DFT results

| Compound | Space group | System | Functional | Remark | Result |
|---|---|---|---|---|---|
| AlMoHf | Amm2 | - | r²SCAN | - | ratio of the second-greatest to the greatest of the three principal plasma energies 0.98; share of sunlight that a flat surface absorbs 39 %; transmittance of daylight through a film 200 nm thick 0.00 %; plasmonic quality −ε1/ε2 at 555 nm 0.12; reflectance at 555 nm 58 %; contrast of the reflectance between polarisations at 555 nm 1 points |
| InScTe₃ | C2/m | - | r²SCAN | - | density 5.34 g/cm³; energy above competing phases 62 meV/atom; cohesive energy 3.53 eV/atom |
| Fe₆HfGe₆ (10-11) surface | P6/mmm | - | r²SCAN | - | work function 4.59 eV |
| GaZnAsS | R3m | - | r²SCAN | - | lattice thermal conductivity in its best direction at 300 K by the Boltzmann equation in r2SCAN 20.40 W/(m K) |
| V₃TiN₄ | Pm-3m | - | r²SCAN | - | volume 9.1 Å³/atom |
| Ta₂O₁₃Se₄ | Pc | - | DD-r2SCANH with spin-orbit coupling | - | excess of the least direct gap over the band gap by DD-r2SCANH 0.00 eV |
| TiSc | P-6m2 | - | r²SCAN | - | formation energy 0.12 eV/atom |
| Sc2Hf3Ge4 | P21/c | (100) surface | r²SCAN | - | work function 4.76 eV |
| Ba2TeBr2 | P-3m1 | - | Boltzmann equation in r2SCAN+rVV10 | - | share of the lattice thermal conductivity that is tunnelling between modes in r2SCAN with dispersion forces at 300 K 4.97 %; ratio of the best direction's lattice thermal conductivity to the worst's at 300 K by the Boltzmann equation in r2SCAN 1.15; lattice thermal conductivity in its worst direction at 300 K by the Boltzmann equation in r2SCAN 1.62 W/(m K); mean width of the phonons, as a share of their frequency, in r2SCAN with dispersion forces at 300 K 2.3 %; mean lattice thermal conductivity at 300 K by the Boltzmann equation in r2SCAN 1.70 W/(m K) |
| Cu6MoO8 | R-3 | - | r2SCAN+U | - | density 6.22 g/cm³; energy above competing phases 90 meV/atom |
| Fe4Si | I4/m | - | r²SCAN | - | density 7.19 g/cm³; energy above competing phases 61 meV/atom; cohesive energy 4.79 eV/atom; states at Fermi level 0.47 per eV per atom |
| wurtz-stannite MgCu₂SiSe₄ | - | - | TASK | - | calculated excess of the least direct gap over the band gap in TASK 0.00 eV |
| Be₃Ni₂Zr | P6/mmm | - | r2SCAN+rVV10, for the best-conducting or the mean polarisation | above a zero of ε1 at 4.23 eV that is too damped to count | energy of the lowest plasmon for the best-conducting or the mean polarisation 18.37 eV |
| Fe₂₁W₂C₆ | Fm-3m | - | r²SCAN | - | largest atomic moment 2.91 μB; magnetisation 1.73 T; size of the spin polarisation at Fermi level 70 %; lead of parallel spins over the best other order 39 meV per magnetic atom |
| CuNa₄O₃ | Cc | - | r2SCAN+U | - | volume 14.4 Å³/atom |
| Cd₄SiSe₆ | Cc | - | r2SCAN+rVV10 | - | bulk modulus 39 GPa |